Calculated properties

r²SCAN on r²SCAN+rVV10 geometries run on amorphous SiO2 with one OH group to six Si (modelled as Si36O75H6), reaction Si-OH + HF → Si-F + H2O of one molecule with one Si-OH bond, lowest found in a search over such bonds (remark: barely checked against measurements; the glass is a bond-switching model; probably about 0.2 eV too low, to judge by coupled cluster on molecules) finished: transition-state energy (relative to the free gas and the empty glass) = 0.44 eV
HSE06 ΔSCF run on SiO2 on Si0.75Ge0.25(110) strained to Si, O atom (bonded to 2 Si at 1.63 to 1.67 Å with an angle of 127°; 3.2 Å from the defect's centre; 0.9 Å into the amorphous SiO2 from the interface) at a Si dangling bond (backed by two Si and one Ge) (charge 0; spin moment 1 μB; 0.9 Å into the Si0.75Ge0.25 from the interface) in a stack (remark: atoms' shifts narrowly missed their lab check; one small model of the interface; the mean of any spin-split line) finished: core-level O 1s binding-energy shift (relative to the mean line inside the amorphous SiO2 without the defect) = -1.03 eV
r²SCAN+SOC run on cubic NiAsSe (P2_13), structure optimized with r2SCAN finished: mean Fermi velocity = 4.11 ×10⁵ m/s
r²SCAN with HSE06 band edges + a hydrogenic model with r²SCAN's band mass run on cubic SrTiO3 (Pm-3m), interstitial Al, in the growth that favours it most, with chemical potentials relative to the elements of -0.56 eV for Al (remark: a lower state may be missing; not checked against measurements) finished: formation energy with Fermi level at valence band top (charge +2) = -2.39 eV, formation energy with Fermi level at valence band top (charge +1) = 0.94 eV, formation energy with Fermi level at valence band top (charge 0) = 4.27 eV
PBEsol ΔSCF on r²SCAN+rVV10 geometries run on bare Ru(0001) slab, F atom (bonded to 3 Ru of the surface) of the adsorbed product of the step WF6 → WF5* + F*, adsorbate coverage of 0.99 per nm² (remark: its lab check passed, but had no case like this; the product may have lower forms) finished: core-level F 1s binding energy (from the Fermi level, calibrated to one measured line) = 683.27 eV
LAK on r²SCAN geometries run on amorphous In-Ga-Zn-O (In:Ga:Zn = 4:2:3), O atom (bonded to 1 In, 1 Ga and 1 Zn at 1.80 to 2.06 Å), quenched structure 6, no defects (remark: such values missed their lab check; a learned potential made the glass) finished: quadrupole coupling C_Q of ¹⁷O = 4.36 MHz
r²SCAN on HSE06 geometries run on quartz (SiO2) (P3_221), Cu_i-Al_Si complex, charge +1, spin 1/2, about C1 symmetry, nucleus: O with 1 Si at 1.64 Å, 1 Al at 1.81 Å and 1 Cu at 1.86 Å, 1.86 Å from the atom with the most spin (remark: in a test radical the isotropic part was over 25% off the all-electron value) finished: isotropic ¹⁷O hyperfine coupling a = -33.2 MHz, axial ¹⁷O hyperfine coupling b (A∥ = a + 2b) = -17.4 MHz
HSE06//r²SCAN+rVV10 run on initially bare rutile TiO2(110), after adsorbing 7.8 HF per nm², reaction HF(g) → HF(surface, split or whole), 1.15 nm² cell (remark: not checked against measurements; a rebuilt layer, which a real surface needn't reach; sensitive to the slab's thickness) finished: mean reaction energy (from zero up to this coverage) = -0.99 eV, mean reaction energy (from 5.2 per nm² up to this coverage) = -0.50 eV
r²SCAN+rVV10 run on 180° DW on (11-20) in wurtzite-type Al0.750Sc0.125Y0.125N, armchair inversion domain boundary, single random configuration of 240 sites (remark: not checked against measurements) finished: wall energy = 242 mJ/m², mean barrier for the wall to move one step, held flat = 206 mJ/m²
HSE06 on r²SCAN+rVV10 geometries run on polar orthorhombic (Pca21) HfO2 with Sr on 3.12% of the cation sites and compensating vacancies on 1.56% of the O sites, Hf31SrO63 SQS (one configuration), (001) film strained biaxially by -2%, collective polarization reversal, anions crossing the cation planes, Pbcm-mediated finished: computed band gap (at the transition state) = 4.98 eV
PBEsol run on 2-atom Ta cluster on the bare GaN(10-10) surface, lowest-energy structure found, unreacted with the surface (remark: the same calculation in r2SCAN+rVV10 missed its lab check; rests on an intact structure that is metastable against reacting with the surface) finished: binding energy per atom against isolated adatoms (positive if bound) = -0.22 eV, energy to detach one atom as an isolated adatom = -0.44 eV, energy per atom relative to the bulk metal = 2.62 eV, binding energy per atom against free atoms (positive if bound) = 6.32 eV
r²SCAN + T-matrix and Boltzmann transport run on zinc-blende InAs (F-43m), Cl on As's site, charge +2, no free-carrier scattering, 1e20 defects/cm³ (remark: this method missed its lab check on dopants that give free carriers; the defect's scattering is probably a little low; the host's gap nearly or wholly closes in this functional) finished: mean phonon-defect scattering rate from the force-constant change alone (0.5 THz) = 0.32 ns⁻¹, mean phonon-defect scattering rate from the force-constant change alone (1 THz) = 14 ns⁻¹, mean phonon-defect scattering rate from the force-constant change alone (1.5 THz) = 50 ns⁻¹, mean phonon-defect scattering rate from the force-constant change alone (2 THz) = 71 ns⁻¹
transition-state theory on r²SCAN+rVV10 run on Cu(111) (clean surface), reaction [C6H6N]* + Hf(NO3)4 → NO3* + [C6H6N]Hf(NO3)3 at a full inhibitor layer of aniline (bound by aniline → C6H6N* + ½ H2; 5.4 per nm²), less one molecule per cell,, 1.48 nm² surface unit cell, gas-phase pressure of 10 Pa (remark: not checked against measurements; a higher saddle may lie on the way; a surface atom is drawn up, over an unknown barrier; an unconfirmed saddle; with estimated vibrations) finished: log10 of the net rate per site in s⁻¹, ignoring competing reactions (150 °C) = -28.3, log10 of the net rate per site in s⁻¹, ignoring competing reactions (250 °C) = -23.1, log10 of the net rate per site in s⁻¹, ignoring competing reactions (350 °C) = -19.5
scalar-relativistic r²SCAN run on Si + Se system (two neutral atoms in free space), stationary Si atom bombarded by Se at the stated lab energy, classical treatment, repulsive wall only, lowest state found (remark: not checked against measurements) finished: nuclear stopping cross section (at 381 eV) = 507 eV Å², nuclear stopping cross section (at 1144 eV) = 869 eV Å², nuclear stopping cross section (at 3812 eV) = 1460 eV Å², nuclear stopping cross section (at 11436 eV) = 2030 eV Å²
r²SCAN run on β-Si3N4 (P63/m), C on N's site next to Si on N's site, charge 0, on the N site with 3 Si at 1.73 Å (remark: such values missed their lab check) finished: initial-state N 1s binding-energy shift from the perfect crystal (mean over 3 atoms 2.7 Å from the defect's centre) = -0.22 eV, initial-state N 1s binding-energy shift from the perfect crystal (mean over 3 atoms 3.1 Å from the defect's centre) = -0.05 eV, initial-state N 1s binding-energy shift from the perfect crystal (mean over 2 atoms 3.4 Å from the defect's centre) = -0.15 eV, initial-state N 1s binding-energy shift from the perfect crystal (one atom 4.3 Å from the defect's centre) = 0.53 eV
LAK ΔSCF on r²SCAN geometries run on a-InGaZnO4 (low density, 4.75 g/cc), Zn atom (with a share of the trapped electrons; neighbours O at 2.00, 2.00 and 2.40 Å; nearest metal In at 2.61 Å; 3.88 Å from the defect) at interstitial H (charge -1; as a hydroxyl; nearest metals Zn at 2.3 Å, Ga at 2.3 Å, In at 2.6 Å, In at 2.8 Å and In at 2.8 Å) (remark: not checked against measurements; a learned potential made the glass; it may ionize in a larger cell; metals trap two of the electrons, and in HSE06 such forms are almost never as stable as charge +1; includes a lasting rearrangement of the glass; without the cell's charged background, about 0.2 eV higher per unit of positive charge) finished: core-level Zn 2p binding-energy shift (relative to its element's mean in the defect-free film) = 0.03 eV